Computed values

According to DFT (r2SCAN), Al8Au4SiSr in P4mm has a plasma frequency of 4.59 eV, a rms Fermi velocity of 7.41 ×10⁵ m/s, a resistivity times mean free path of 18.5 ×10⁻¹⁶ Ω m², a lowest plasma frequency of 2.54 eV, a highest plasma frequency of 5.33 eV and a resistivity times mean free path along best axis of 14.2 ×10⁻¹⁶ Ω m².
According to DFT (r2SCAN), NbNi4Rh in F-43m has a plasma frequency of 2.88 eV, a rms Fermi velocity of 2.60 ×10⁵ m/s, a resistivity times mean free path of 17.1 ×10⁻¹⁶ Ω m² and a spin polarisation of current of 15 %.
At the DFT (r2SCAN) level, Ir3Mn in I4/mmm shows a plasma frequency of 4.49 eV, a rms Fermi velocity of 3.47 ×10⁵ m/s, a resistivity times mean free path of 9.56 ×10⁻¹⁶ Ω m², a lowest plasma frequency of 2.85 eV, a highest plasma frequency of 5.11 eV and a resistivity times mean free path along best axis of 7.66 ×10⁻¹⁶ Ω m².
At the DFT (r2SCAN) level, LaMgPdSi2 in I-4m2 shows a plasma frequency of 3.90 eV, a rms Fermi velocity of 6.63 ×10⁵ m/s, a resistivity times mean free path of 22.0 ×10⁻¹⁶ Ω m², a lowest plasma frequency of 3.51 eV, a highest plasma frequency of 4.09 eV and a resistivity times mean free path along best axis of 21.4 ×10⁻¹⁶ Ω m².
According to DFT (r2SCAN), Ge2Pt2Y in P4/nmm has a plasma frequency of 4.76 eV, a rms Fermi velocity of 5.53 ×10⁵ m/s, a resistivity times mean free path of 12.8 ×10⁻¹⁶ Ω m², a lowest plasma frequency of 3.23 eV, a highest plasma frequency of 5.37 eV and a resistivity times mean free path along best axis of 10.2 ×10⁻¹⁶ Ω m².
At the DFT (r2SCAN) level, AuGeSi2Sr2 in Fmmm shows a plasma frequency of 1.81 eV, a rms Fermi velocity of 5.22 ×10⁵ m/s, a resistivity times mean free path of 79.1 ×10⁻¹⁶ Ω m², a lowest plasma frequency of 1.37 eV, a highest plasma frequency of 2.25 eV and a resistivity times mean free path along best axis of 53.4 ×10⁻¹⁶ Ω m².
According to DFT (r2SCAN), Cu2Na2Se4Zr in C2/m has a plasma frequency of 0.45 eV, a rms Fermi velocity of 1.87 ×10⁵ m/s, a resistivity times mean free path of 495 ×10⁻¹⁶ Ω m², a lowest plasma frequency of 0.25 eV, a highest plasma frequency of 0.65 eV and a resistivity times mean free path along best axis of 262 ×10⁻¹⁶ Ω m².
According to DFT (r2SCAN), Ir3MgMo2 in P4/mmm has a plasma frequency of 6.32 eV, a rms Fermi velocity of 6.15 ×10⁵ m/s, a resistivity times mean free path of 8.15 ×10⁻¹⁶ Ω m², a lowest plasma frequency of 5.42 eV, a highest plasma frequency of 6.73 eV and a resistivity times mean free path along best axis of 7.41 ×10⁻¹⁶ Ω m².
At the DFT (r2SCAN) level, O12RhSr4Ti3 in C2/m shows a plasma frequency of 1.12 eV, a rms Fermi velocity of 1.33 ×10⁵ m/s, a resistivity times mean free path of 64.3 ×10⁻¹⁶ Ω m², a lowest plasma frequency of 0.89 eV, a highest plasma frequency of 1.34 eV and a resistivity times mean free path along best axis of 43.3 ×10⁻¹⁶ Ω m².
At the DFT (r2SCAN) level, schreibersite (Fe2NiP) shows a plasma frequency of 2.24 eV, a rms Fermi velocity of 2.14 ×10⁵ m/s, a resistivity times mean free path of 26.5 ×10⁻¹⁶ Ω m², a lowest plasma frequency of 1.75 eV, a highest plasma frequency of 2.99 eV and a resistivity times mean free path along best axis of 17.2 ×10⁻¹⁶ Ω m².
At the DFT (r2SCAN) level, GaGe3Zr2 in Amm2 shows a plasma frequency of 3.86 eV, a rms Fermi velocity of 6.38 ×10⁵ m/s, a resistivity times mean free path of 22.4 ×10⁻¹⁶ Ω m², a lowest plasma frequency of 2.90 eV, a highest plasma frequency of 4.96 eV and a resistivity times mean free path along best axis of 14.7 ×10⁻¹⁶ Ω m².
At the DFT (r2SCAN) level, OPbZr3 in Cmcm shows a plasma frequency of 3.00 eV, a rms Fermi velocity of 2.99 ×10⁵ m/s, a resistivity times mean free path of 17.8 ×10⁻¹⁶ Ω m², a lowest plasma frequency of 2.25 eV, a highest plasma frequency of 3.46 eV and a resistivity times mean free path along best axis of 14.3 ×10⁻¹⁶ Ω m².
According to r2SCAN+rVV10, Cs4O5Pa in I4 has a plasma frequency of 0.69 eV, a rms Fermi velocity of 0.78 ×10⁵ m/s, a resistivity times mean free path of 89.5 ×10⁻¹⁶ Ω m², a lowest plasma frequency of 0.43 eV, a highest plasma frequency of 0.79 eV and a resistivity times mean free path along best axis of 73.2 ×10⁻¹⁶ Ω m².
According to DFT (r2SCAN), CoSnTi4 in P4/mcc has a plasma frequency of 2.08 eV, a rms Fermi velocity of 1.70 ×10⁵ m/s, a resistivity times mean free path of 20.9 ×10⁻¹⁶ Ω m², a lowest plasma frequency of 1.90 eV, a highest plasma frequency of 2.40 eV and a resistivity times mean free path along best axis of 17.6 ×10⁻¹⁶ Ω m².
According to r2SCAN+rVV10, Ba8Bi5Pd in I-4 has a plasma frequency of 1.15 eV, a rms Fermi velocity of 1.53 ×10⁵ m/s, a resistivity times mean free path of 61.7 ×10⁻¹⁶ Ω m², a lowest plasma frequency of 1.10 eV, a highest plasma frequency of 1.17 eV and a resistivity times mean free path along best axis of 59.8 ×10⁻¹⁶ Ω m².
At the DFT (r2SCAN) level, ScZr3 in Imm2 shows a plasma frequency of 2.89 eV, a rms Fermi velocity of 3.17 ×10⁵ m/s, a resistivity times mean free path of 20.8 ×10⁻¹⁶ Ω m², a lowest plasma frequency of 2.12 eV, a highest plasma frequency of 3.43 eV and a resistivity times mean free path along best axis of 15.1 ×10⁻¹⁶ Ω m².
According to DFT (r2SCAN), Al4NbTi5 in P4/mmm has a plasma frequency of 2.99 eV, a rms Fermi velocity of 3.09 ×10⁵ m/s, a resistivity times mean free path of 18.7 ×10⁻¹⁶ Ω m², a lowest plasma frequency of 0.99 eV, a highest plasma frequency of 3.60 eV and a resistivity times mean free path along best axis of 13.1 ×10⁻¹⁶ Ω m².
According to DFT (r2SCAN), Ag4CaY3 in P4/mmm has a plasma frequency of 4.63 eV, a rms Fermi velocity of 5.74 ×10⁵ m/s, a resistivity times mean free path of 13.7 ×10⁻¹⁶ Ω m², a lowest plasma frequency of 4.39 eV, a highest plasma frequency of 4.74 eV and a resistivity times mean free path along best axis of 12.9 ×10⁻¹⁶ Ω m².
According to DFT (r2SCAN), Mg7Sn5 in C2/m has a plasma frequency of 4.82 eV, a rms Fermi velocity of 9.12 ×10⁵ m/s, a resistivity times mean free path of 23.7 ×10⁻¹⁶ Ω m², a lowest plasma frequency of 1.54 eV, a highest plasma frequency of 7.97 eV and a resistivity times mean free path along best axis of 9.71 ×10⁻¹⁶ Ω m².
According to DFT (r2SCAN), C2Ti3 in Fddd has a plasma frequency of 2.54 eV, a rms Fermi velocity of 3.04 ×10⁵ m/s, a resistivity times mean free path of 23.9 ×10⁻¹⁶ Ω m², a lowest plasma frequency of 2.14 eV, a highest plasma frequency of 3.09 eV and a resistivity times mean free path along best axis of 16.7 ×10⁻¹⁶ Ω m².
According to DFT (r2SCAN), Ag2La8Rh in C2/m has a plasma frequency of 2.43 eV, a rms Fermi velocity of 2.54 ×10⁵ m/s, a resistivity times mean free path of 22.9 ×10⁻¹⁶ Ω m², a lowest plasma frequency of 2.10 eV, a highest plasma frequency of 2.59 eV and a resistivity times mean free path along best axis of 20.4 ×10⁻¹⁶ Ω m².
At the DFT (r2SCAN) level, Ni14CuSi in Amm2 shows a plasma frequency of 4.30 eV, a rms Fermi velocity of 2.72 ×10⁵ m/s, a resistivity times mean free path of 9.64 ×10⁻¹⁶ Ω m², a lowest plasma frequency of 4.16 eV, a highest plasma frequency of 4.52 eV and a resistivity times mean free path along best axis of 7.78 ×10⁻¹⁶ Ω m².
At the DFT (r2SCAN) level, Rb6Au3O in R-3 shows a plasma frequency of 1.19 eV, a rms Fermi velocity of 2.53 ×10⁵ m/s, a resistivity times mean free path of 90.3 ×10⁻¹⁶ Ω m², a lowest plasma frequency of 1.12 eV, a highest plasma frequency of 1.33 eV and a resistivity times mean free path along best axis of 77.4 ×10⁻¹⁶ Ω m².
According to DFT (r2SCAN), Ag2Nb3S6Te in Amm2 has a plasma frequency of 2.07 eV, a rms Fermi velocity of 3.06 ×10⁵ m/s, a resistivity times mean free path of 36.4 ×10⁻¹⁶ Ω m², a lowest plasma frequency of 1.74 eV, a highest plasma frequency of 2.22 eV and a resistivity times mean free path along best axis of 31.6 ×10⁻¹⁶ Ω m².